Computed values

* α-cristobalite SiO2(101) with 4.9 single silanols per nm², etch step (*O)Si(CH3)3 + HCl(g) → *OH + SiCl(CH3)3(g) (HCl breaking the last Si-O back bond), 1.63 nm² cell: transition-state theory on rev-vdW-DF2//r2SCAN+rVV10 (remark: r2SCAN+rVV10 missed its lab check on barriers) common logarithm of the rate in s⁻¹ per empty site for crossing the barrier from the gas at 1 Torr and 25 °C -14.5, common logarithm of the rate in s⁻¹ per empty site for crossing the barrier from the gas at 1 Torr and 250 °C -7.4, common logarithm of the rate in s⁻¹ per empty site for crossing the barrier from the gas at 1 Torr and 600 °C -3.6, log₁₀ of the surface reaction rate constant k (s⁻¹) from the adsorbed state at 25 °C -7.0, log₁₀ of the surface reaction rate constant k (s⁻¹) from the adsorbed state at 250 °C 1.5
* dangling bond on a silicon atom with two Si and one O nearest neighbors, in the vicinity of the Al2O3/Si(001) interface, 0.6 Å deep in Si, interface 1, top Al2O3/Si(001) interface: hybrid DFT (HSE06) (remark: one site in one model; this method failed its lab check) (0/-1) charge transition level above the a-Al2O3 VBM 3.13 eV, E_CBM(a-Al2O3) − ε(0/-1) 2.31 eV
* the reaction Al(C2H5)3* + CuI* → Al(C2H5)3I* + Cu* on Al-terminated θ-CuAl2(001): rev-vdW-DF2 (remark: this method puts whole depositions too far uphill; the surface itself rearranges) energy change of the surface reaction, each species adsorbed on its own 0.36 eV
* amorphous In-Ga-Zn oxide (In:Ga:Zn = 1:1:2), Ga atom (with a share of the trapped electrons; neighbours O at 1.88, 1.88 and 1.93 Å; nearest metal Ga at 2.68 Å; 1.57 Å from the defect) at an O vacancy (charge 0; the missing O was bonded to 2 Ga and 1 Zn; nearest metals Ga at 1.6 Å, Ga at 1.6 Å, Zn at 2.4 Å, Zn at 3.2 Å and Zn at 3.6 Å): DFT (r2SCAN) (remark: not checked against measurements; a learned potential made the glass; with the core hole its sign may differ) initial-state chemical shift of the Ga 1s binding energy from its mean in the defect-free film 0.10 eV, initial-state Ga 1s core-level shift (CLS) from the same atom's binding energy in the pristine structure 0.36 eV
* isolated Rh adatom at an Si-alloyed A-type step edge on Rh(111) (Si in alternate edge sites): transition-state theory on r2SCAN+rVV10 with PBEsol's prefactor (remark: this method missed its lab check on barriers; the adatom is metastable, as it's lower once it enters or rearranges the surface; the slab's magnetism may be an artefact; the added element's arrangement is assumed; only a scale, as the barrier is under 3 kT) terrace diffusion hop rate per path at 250 °C 1.5e+11 s⁻¹, terrace diffusion hop rate per path at 400 °C 2.8e+11 s⁻¹
* H3O⁺-assisted cleavage of the Sc–O bond by HF in water for the Sc(OH)F(H2O)-OSc(OH)2(H2O) cluster model of Sc2O3, 1 M pre-complexed etchant, +3 explicit H2O, new metal-ligand bond forms first: PBE0-D3(BJ)/SMD//B3LYP-D4 (remark: this method missed its lab check; includes the metal's uptake of water; the metal may hold too few waters; forms with a further bridge, which can be much lower, were left out) Gibbs free energy of the reactant complex relative to the separated reactants at 25 °C -131.1 kJ/mol, G(TS1) − G(separated reactants) for Sc–F formation at 25 °C -122.2 kJ/mol, ΔG of the intermediate vs. separated reactants (bond intact, new ligand other than H2O on the metal, 25 °C) -169.7 kJ/mol, ΔG_TS2 relative to the free reactants (Sc-O breaking, T = 25 °C) -127.4 kJ/mol, relative Gibbs energy of the post-reaction complex (25 °C, separated reactants as zero) -152.0 kJ/mol
* amorphous multicomponent oxide with In, Ga and Zn cations in a mole ratio of 1:3:6, Zn atom (neighbours O at 1.85, 1.89 and 1.95 Å; nearest metal Zn at 2.57 Å; 2.62 Å from the defect) at an O vacancy (charge +2; the missing O was bonded to 1 Ga and 3 Zn; nearest metals Zn at 2.1 Å, Ga at 2.3 Å, Zn at 2.5 Å, Zn at 2.6 Å and Zn at 3.1 Å): LAK on r2SCAN geometries (remark: such values missed their lab check; a learned potential made the glass; includes a lasting rearrangement of the glass) ⁶⁷Zn quadrupolar coupling constant C_Q 48.9 MHz, asymmetry parameter η of the electric field gradient tensor 0.48
* amorphous InGaZnO4, 24 Zn atoms, defect-free, quenched sample 5: HSE06 on r2SCAN geometries (remark: such values missed their lab check; a learned potential made the glass) site-averaged absolute value of C_Q for ⁶⁷Zn (all Zn sites) 19.9 MHz, average absolute nuclear quadrupole coupling constant (C_Q) of ⁶⁷Zn for the 13 sites with 4-fold oxygen coordination 21.7 MHz, average absolute nuclear quadrupole coupling constant (C_Q) of ⁶⁷Zn for the 10 sites with 5-fold oxygen coordination 17.9 MHz
* wurtzite GaN with Y on 4.17% of the cation sites, stress-free, one quasi-random Ga46Y2N48 cell, single domain: hybrid DFT (HSE06) (remark: the same calculation in r2SCAN+rVV10 missed its lab check) piezoelectric modulus d33 3.4 pm/V, piezoelectric modulus d31 -1.7 pm/V, piezoelectric modulus d15 -3.3 pm/V, d33,f piezo coefficient of a clamped thin film (c-axis direction) 2.46 pm/V
* zinc-blende GaP [F-43m], W on Ga's site, charge -1: DFT (r2SCAN) interatomic separation r(W-P) for the 4 P atoms closest to W 2.33 Å, W–P stretching force constant for the 4 nearest P neighbors 11.7 eV/Å²
* gas-phase silylation Ni(acac)2 + SiH4 → Ni(SiH3)(acac) + Hacac, Hacac: acetylacetone (enol), acac: acetylacetonate: ωB97X-D3(BJ) (ωB97X-V for some structures) (remark: a ground state's spin is unsure) Δ‡S at 298 K and 1 bar (triplet path, vs. separated reactants) -137.8 J/(mol K), change in zero-point energy on going from the free reactants to the triplet transition state -4.9 kJ/mol
* Ru solute at the Σ13 (431)/[-111] symmetrical tilt grain boundary of bcc Mo, Γ = 1/1.01 atoms/nm²: DFT (PBEsol) (remark: the same calculation in r2SCAN missed its lab check) segregation energy at the preferred site with respect to the substitutional position in bulk Mo (negative = exothermic) -0.83 eV
* [Bi(C2H5NO2)(OH)(H2O)3]2+ cation in aqueous media, distorted pentagonal pyramidal, singlet, ligand bound by 2 carboxyl O, protonated at amine N; ligand, in any protonation state: glycinate: B3LYP-D4/C-PCM with no outer waters largest harmonic wavenumber 3813 cm^-1
* amorphous Ga-Zn oxide (Ga:Zn = 5:1), O atom (bonded to 3 Ga and 1 Zn; 2.49 Å from the defect) at an O vacancy holding one H (charge -1; as H on metal; the missing O was bonded to 3 Ga; nearest metals Ga at 1.6 Å, Ga at 1.8 Å, Ga at 2.1 Å, Ga at 3.4 Å and Ga at 3.4 Å): LAK on r2SCAN geometries (remark: such values missed their lab check; a learned potential made the glass; metals trap two of the electrons, and in HSE06 such forms are almost never as stable as charge +1) ¹⁷O quadrupole coupling constant (C_Q) 3.18 MHz
* gaseous Ni(NMe2), name: (dimethylamido)nickel: binary-encounter-Bethe (BEB) theory on Hartree-Fock orbitals with an ωB97M-V threshold (remark: not checked against measurements; its ionization threshold is unsure; Hartree-Fock's electronic state may differ from DFT's) total electron-impact ionization cross section at 50 eV 10.6 Å², total electron-impact ionization cross section at 70 eV 11.1 Å², total electron-impact ionization cross section at 100 eV 10.9 Å², total electron-impact ionization cross section at 200 eV 8.94 Å², total electron-impact ionization cross section at 500 eV 5.53 Å², total electron-impact ionization cross section at 1000 eV 3.45 Å²
* surface reaction SiH4* + Cl* → SiH3* + HCl* on the Si-terminated NbSi2(10-12) surface: harmonic transition-state theory on RPBE//rev-vdW-DF2 (remark: only an estimate, as no saddle converged) log10 of the forward rate constant in s⁻¹ at 200 °C, per site at unit coverages 0.7, log10 of the forward rate constant in s⁻¹ at 300 °C, per site at unit coverages 3.0, log10 of the forward rate constant in s⁻¹ at 400 °C, per site at unit coverages 4.7, log10 k_b (s⁻¹ per site, unit coverages) at 300 °C 8.6
* first intermediate in the aqueous cleavage of the Si-N bond of Si(OH)3-NH2 (a cluster model of silicon nitride) by F⁻, 2 further explicit waters, etchant at 1 mol/L, associative path; at this point: adduct: B3LYP-D4/C-PCM Si–N distance to the leaving group 1.754 Å, silicon–fluorine distance in the new bond 1.773 Å, angle of the new bond relative to the bond to the leaving group 88 degrees
* fifth transition state in the aqueous cleavage of the Si-N bond of SiF3-NHSiH3 (a cluster model of silicon nitride) by water (helped by H2PO4⁻), 3 further explicit waters, etchant at 1 mol/L, associative path; at this point: Si-O breaks: ωB97M-V/SMD//B3LYP-D4 bond order (Wiberg) of the Si–N linkage to the departing fragment 0.53, central Si atomic charge (IAO) 1.99 e, IAO charge on the leaving N -0.96 e
* free-standing (111) slab of polar orthorhombic (Pca21) ZrO2 with 5 cation layers, polar along c, each face carrying 2 NH in place of 2 O per 46 Å²: r2SCAN on r2SCAN+rVV10 geometries (remark: not checked against measurements; sensitive to the arrangement of H) vacuum level difference between the polar faces (positive minus negative) -1.41 eV
* (Sc, Nb)-codoped t-ZrO2 (P42/nmc) with dopants on 6.25% and 6.25% of cation sites, respectively, unstressed, disorder represented by a single Zr28Sc2Nb2O64 quasirandom cell: hybrid DFT (HSE06) (remark: not checked against measurements) shortest pseudocubic lattice parameter 5.065 Å, median of the three pseudocubic lattice parameters 5.070 Å, longest pseudocubic lattice parameter 5.205 Å
* Cl-covered Si(001)-2×1, reaction GeH4(g) + Cl* → GeH3* + HCl(g) (exchange with a surface group; the two bonds swap partners) at a surface Ge atom next to Ge, 2.36 nm² cell: RPBE//r2SCAN+rVV10 (remark: not checked against measurements; includes a rearrangement after desorption) energy needed to release the adsorbed product into the gas phase -0.93 eV
* the gas-phase dissociation Si(SiH3)Cl2 → SiCl2 + SiH3: r2SCAN-D4//ωB97X-D3(BJ) (remark: not checked against measurements) ΔE_diss(0 K) 1.68 eV
* intermediate in the aqueous cleavage of the Si-C bond of Si(OH)3-CH2Cl (a cluster model of a low-k film, as made or after a plasma) by HF2⁻, 3 further explicit waters, etchant at 1 mol/L, associative path; at this point: adduct: B3LYP-D4/C-PCM Si–C distance to the leaving group 1.906 Å, silicon–fluorine distance in the new bond 1.734 Å, angle of the new bond relative to the bond to the leaving group 87 degrees
* one platinum atom incorporated on the nickel sublattice of NiSi2 at 0.7 Å below the silicon-terminated (111) face: BEEF-vdW on rescaled rev-vdW-DF2 geometries (remark: the same calculation in rev-vdW-DF2 missed its lab check on pure metals) incorporation energy of Pt in place of Ni with respect to crystalline Pt and ferromagnetic crystalline Ni -0.07 eV, seg. energy (ref. like site at depth 3.8 Å, negative favors this site) -0.13 eV
* gas-phase reaction Zr(iPr)Cl3 → ZrCl3 + iPr: r2SCAN-D4//PBE0-D3(BJ) (remark: not checked against measurements) ΔH_diss(298 K) of the bond 242.6 kJ/mol
* Hf0.5Zr0.5O2 (polar orthorhombic, No. 29) doped with Nb on 12.5% of cation sites and N on 6.25% of anion sites, σ = 0, one Hf14Zr14Nb4O60N4 SQS supercell, coherent polarization reversal with polar/spacer layer exchange: DFT (LDA) (remark: not checked against measurements) energy of the switched state referenced to the as-built state, dopants staying on the same sites 35.0 meV per formula unit, spontaneous polarisation along c, taken as half the switched charge 60.0 μC/cm2
* amorphous HfO2 with 6.7 OH per nm², reaction C4H9S* + H2O → BuSH + OH* at a full inhibitor layer of butanethiol (bound by BuSH + OH* → C4H9S* + H2O; 3.3 per nm²), 1.19 nm² cell: rev-vdW-DF2//r2SCAN+rVV10 (remark: r2SCAN+rVV10 missed its lab check on layers' densities and losses; from a constrained structure, not a true saddle; one patch of a glass that a learned potential made) energy barrier with respect to the adsorbed state 0.80 eV, apparent barrier (transition state vs. separated reactants) 0.26 eV
* decomposition of surface-bound CCCHCCHO to surface-bound CCCHCCO and hydrogen adatom on Cu(111): RPBE//rev-vdW-DF2 reaction barrier measured from the adsorbed reactant 1.08 eV
* BPSG with an atomic ratio B:P:Si = 3:2:14 (modeled as Si28B6P4O75), one Ne atom, at one cell's bottleneck, in a ring of 5 Si, 1 B, 1 P and 7 O atoms, centred 2.25 Å from the nearest atom of the undisturbed glass, closest contact Ne to B 2.47 Å: rev-vdW-DF2 on r2SCAN+rVV10 geometries (remark: not checked against measurements; the glass is a bond-switching model) E_TS − E_gas for permeation (TS: highest point of the easiest path through the glass, gas: free-gas reference state) 0.32 eV, activation energy for diffusion, from the most stable site to the top of the easiest path through the glass 0.42 eV
* initially bare TiN(100), then modified (N replaced by 3 Cl: 1.4 per nm²), recoil ejection of Cl from the surface, 4.784 eV primary knock-on atom Cl, 0.95 Å deeper than the outermost atom, 4 Cl–Ti bonds to the slab, directed along the normal toward vacuum, 0.71 nm² cell, 0 K, one simulation: r2SCAN molecular dynamics (remark: the fragment may still share charge with the slab where its flight was stopped) E_⊥(Cl) at t = 10.17 fs 4.35 eV, E_⊥(Cl) at t = 21.81 fs 3.41 eV, E_⊥(Cl) at t = 35.2 fs 2.47 eV, E_⊥(Cl) at t = 48.24 fs 1.82 eV, E_⊥(Cl) at t = 65.08 fs 1.30 eV, E_⊥(Cl) at t = 87.53 fs 0.95 eV
* isolated neutral F–W diatomic system, lowest state found, referenced to the free atoms: scalar-relativistic CCSD(T) (remark: not checked against measurements; lacks spin-orbit coupling, which matters here) interaction energy ΔE_int at 0.8 Å 162.9 eV, interaction energy ΔE_int at 0.9 Å 94.51 eV, interaction energy ΔE_int at 1 Å 54.73 eV, interaction energy ΔE_int at 1.1 Å 30.76 eV, interaction energy ΔE_int at 1.2 Å 15.95 eV, interaction energy ΔE_int at 1.3 Å 6.840 eV
* lanthanum and cerium co-doped monoclinic Hf0.5Zr0.5O2 (P21/c) on 12.5% and 6.25% of cation sites respectively, with 3.12% of O sites vacant for charge compensation, unstressed, disorder represented by a single Hf13Zr13La4Ce2O62 quasirandom cell: r2SCAN+rVV10 mass per unit volume 7.593 g/cc, effective polar vibrational mode frequency 310 cm^-1